DFT results

With hybrid DFT (HSE06), we obtain for Al(HF<sub>2</sub>)F<sub>2</sub> (space group Cccm, no. 66) a computed band gap of 10.24 eV.
Calculations on HgNbO<sub>3</sub> (space group P2<sub>1</sub>/c, no. 14) with r2SCAN with independent particles and HSE06's gap, at long wavelengths yield a long-wave birefringence by independent particles of 0.236 and a long-wave refractive index by independent particles of 2.39.
Calculations on Na<sub>2</sub>PtP (space group Cmcm, no. 63) with DFT (PBEsol) yield a net magnetic moment of 0.00 μB/atom.
With r2SCAN+rVV10, we obtain for YScS3 (space group Cmcm) a mean electron effective mass of 0.60 m_e.